Calculated properties

At the r2SCAN level, an In atom (with a share of the trapped electrons; neighbours O at 2.14, 2.16, 2.21 and 2.26 Å; nearest metal In at 3.22 Å; 2.03 Å from the defect) at an O vacancy with one H 4.4 Å away (charge -1; as H on metal; the missing O was bonded to 2 In and 2 Zn; the metals nearest to the vacant site are In at 1.8 Å, In at 2.0 Å, Zn at 2.2 Å, Zn at 3.2 Å and In at 3.5 Å) in amorphous In-Zn-O with In:Zn = 2:1 (remark: not checked against measurements; a learned potential made the glass; the structure isn't a minimum in HSE06; it may ionize in a larger cell; metals trap two of the electrons, and in HSE06 such forms are almost never as stable as charge +1; without the cell's charged background, about 0.2 eV higher per unit of positive charge; with the core hole its sign may differ) shows a ΔEB(In 1s, initial state) with respect to the pristine-film In average of 0.34 eV and an initial-state chemical shift of the In 1s XPS binding energy from the same atom's defect-free value of 0.39 eV.
According to r2SCAN, an In atom (bonded to 5 O; 2.71 Å from the defect) at interstitial H (charge -1; as a hydroxyl; nearest metals Ga at 2.5 Å, In at 2.5 Å, In at 2.7 Å, In at 2.7 Å and In at 2.8 Å) in amorphous In-Ga-O with In:Ga = 1:1 (remark: not checked against measurements; a learned potential made the glass; it may ionize in a larger cell; metals trap two of the electrons, and in HSE06 such forms are almost never as stable as charge +1; includes a lasting rearrangement of the glass; without the cell's charged background, about 0.2 eV higher per unit of positive charge; with the core hole its sign may differ) has a ΔEB(In 1s, initial state) with respect to the pristine-film In average of -0.01 eV and an initial-state chemical shift of the In 1s XPS binding energy from the same atom's defect-free value of 0.21 eV.
According to r2SCAN, an In atom (bonded to 5 O; to 6 O without the defect; 4.00 Å from the defect) at interstitial H (charge -1; as a hydroxyl; nearest metals Zn at 2.2 Å, In at 2.4 Å, In at 2.5 Å, In at 2.7 Å and In at 3.1 Å) in amorphous In-Zn-O with In:Zn = 5:1 (remark: not checked against measurements; a learned potential made the glass; the structure isn't a minimum in HSE06; it may ionize in a larger cell; metals trap two of the electrons, and in HSE06 such forms are almost never as stable as charge +1; includes a lasting rearrangement of the glass; without the cell's charged background, about 0.2 eV higher per unit of positive charge; with the core hole its sign may differ) has a ΔEB(In 1s, initial state) with respect to the pristine-film In average of 0.15 eV and an initial-state chemical shift of the In 1s XPS binding energy from the same atom's defect-free value of 0.28 eV.
According to r2SCAN, an In atom (bonded to 5 O; 3.26 Å from the defect) at an O vacancy holding one H (charge -1; as H on metal; the missing O was bonded to 1 In and 2 Zn; nearest metals Zn at 1.8 Å, Zn at 2.0 Å, In at 2.1 Å, In at 3.3 Å and Ga at 3.4 Å) in amorphous In-Ga-Zn oxide (In:Ga:Zn = 3:1:2) (remark: not checked against measurements; a learned potential made the glass; it may ionize in a larger cell; metals trap two of the electrons, and in HSE06 such forms are almost never as stable as charge +1; without the cell's charged background, about 0.2 eV higher per unit of positive charge; with the core hole its sign may differ) has a ΔEB(In 1s, initial state) with respect to the pristine-film In average of 0.38 eV and an initial-state chemical shift of the In 1s XPS binding energy from the same atom's defect-free value of -0.03 eV.